Simulation summary

When a (010)-oriented surface of Ni₂P₃V₄ in Amm2, orthorhombic (d_slab = 10.5 Å) is calculated with HSE06, the calculated Eg is 0.00 eV. We ran HSE06 on a (110)-cut slab of AuMgY₂ (t ≈ 8 Å, outermost Au atoms replaced with Pd) and found that its calculated Eg is 0.00 eV.